{"formula": "ZrSiC2", "sg": "R3m", "case": "+2.25% uniaxial strain along [0001], other dimensions held", "xc": "PBEsol", "frequency of the lowest Γ-point optical mode (negative values denote imaginary frequencies) [cm⁻¹]": 131.1}
{"formula": "PbSi7C8", "sg": "R3m", "case": "-0.5% (0001) biaxial strain", "xc": "PBEsol", "strain energy per atom [meV per atom]": 0.973, "average in-plane stress (σ_xx + σ_yy)/2 (tensile > 0) [GPa]": -2.570}